Bi2GeTe4 (space group R-3m), temperature: 600, bands: hse06, carriers: holes, doping: 19 / r²SCAN's bands fitted to HSE06's (with spin-orbit coupling) / SOC-included HSE06 gap of the input bands: 0.07 eV
MgSnSb2 (space group I-42d), temperature: 600, bands: hse06, carriers: electrons, doping: 19 / r²SCAN's bands fitted to HSE06's (with spin-orbit coupling) / SOC-included HSE06 gap of the input bands: 0.85 eV
orthorhombic Cu3TaTe4 (space group Fmm2) / r²SCAN's bands fitted to HSE06's (with spin-orbit coupling) / SOC-included HSE06 gap of the input bands: 1.50 eV
cubic Au2S (space group Pn-3m), temperature: 600, bands: hse06, carriers: holes, doping: 19 / r²SCAN's bands fitted to HSE06's (with spin-orbit coupling) / SOC-included HSE06 gap of the input bands: 2.35 eV
orthorhombic BaSrMgP2 (space group Cmc21) / r²SCAN's bands fitted to HSE06's (with spin-orbit coupling) / SOC-included HSE06 gap of the input bands: 1.79 eV
monoclinic Tl2Ni2O7 (space group C2) / r²SCAN's bands fitted to HSE06's (with spin-orbit coupling) / SOC-included HSE06 gap of the input bands: 2.39 eV
tetragonal BeGeN2 (space group P41212) / r²SCAN's bands fitted to HSE06's (with spin-orbit coupling) / SOC-included HSE06 gap of the input bands: 4.93 eV
triclinic NbRe5Te8 (space group P1), temperature: 600, bands: hse06, carriers: holes, doping: 19 / r²SCAN's bands fitted to HSE06's (with spin-orbit coupling) / SOC-included HSE06 gap of the input bands: 0.71 eV
rhombohedral Cu3AuO2 (space group R-3m), temperature: 900, bands: hse06, carriers: electrons, doping: 19 / r²SCAN's bands fitted to HSE06's (with spin-orbit coupling) / SOC-included HSE06 gap of the input bands: 1.71 eV
rhombohedral In6MoO12 (space group R-3), temperature: 900, bands: hse06, carriers: electrons, doping: 19 / r²SCAN's bands fitted to HSE06's (with spin-orbit coupling) / SOC-included HSE06 gap of the input bands: 3.74 eV
tetragonal In2SiTe (space group I-42d), temperature: 600, bands: hse06, carriers: holes, doping: 19 / r²SCAN's bands fitted to HSE06's (with spin-orbit coupling) / SOC-included HSE06 gap of the input bands: 0.91 eV
OsW2Te4 (space group P1) / r²SCAN's bands fitted to HSE06's (with spin-orbit coupling) / SOC-included HSE06 gap of the input bands: 0.48 eV
monoclinic Cu2CdSiTeS3 (space group Cm) / r²SCAN's bands fitted to HSE06's (with spin-orbit coupling) / SOC-included HSE06 gap of the input bands: 1.72 eV
Mg3HgAs16 (space group C2), temperature: 300, bands: hse06, carriers: holes, doping: 19 / r²SCAN's bands fitted to HSE06's (with spin-orbit coupling) / SOC-included HSE06 gap of the input bands: 0.78 eV
tetragonal ZnSb2 (space group P41212), temperature: 600, bands: hse06, carriers: electrons, doping: 19 / r²SCAN's bands fitted to HSE06's (with spin-orbit coupling) / SOC-included HSE06 gap of the input bands: 1.20 eV
MgCdSb4 (space group F222), temperature: 300, bands: hse06, carriers: holes, doping: 19 / r²SCAN's bands fitted to HSE06's (with spin-orbit coupling) / SOC-included HSE06 gap of the input bands: 0.94 eV
BaSn7S8 (space group Cm), temperature: 600, bands: hse06, carriers: holes, doping: 19 / r²SCAN's bands fitted to HSE06's (with spin-orbit coupling) / SOC-included HSE06 gap of the input bands: 1.29 eV
monoclinic YScTe2Se2 (space group P21/c), temperature: 600, bands: hse06, carriers: electrons, doping: 19 / r²SCAN's bands fitted to HSE06's (with spin-orbit coupling) / SOC-included HSE06 gap of the input bands: 0.92 eV
orthorhombic GeAsSe (space group Pnna) / r²SCAN's bands fitted to HSE06's (with spin-orbit coupling) / SOC-included HSE06 gap of the input bands: 1.94 eV
rhombohedral KBiTeSe (space group R3m), temperature: 900, bands: hse06, carriers: holes, doping: 19 / r²SCAN's bands fitted to HSE06's (with spin-orbit coupling) / SOC-included HSE06 gap of the input bands: 1.02 eV
rhombohedral ZnAlSbTe (space group R3m) / r²SCAN's bands fitted to HSE06's (with spin-orbit coupling) / SOC-included HSE06 gap of the input bands: 1.81 eV
rhombohedral La6TeO12 (space group R-3), temperature: 900, bands: hse06, carriers: electrons, doping: 19 / r²SCAN's bands fitted to HSE06's (with spin-orbit coupling) / SOC-included HSE06 gap of the input bands: 4.57 eV
monoclinic ordered AgGaTe1.5Se0.5 (space group C2) / r²SCAN's bands fitted to HSE06's (with spin-orbit coupling) / SOC-included HSE06 gap of the input bands: 1.11 eV
Li3Sr2NbP4 (space group P-3m1), temperature: 900, bands: hse06, carriers: holes, doping: 19 / r²SCAN's bands fitted to HSE06's (with spin-orbit coupling) / SOC-included HSE06 gap of the input bands: 1.04 eV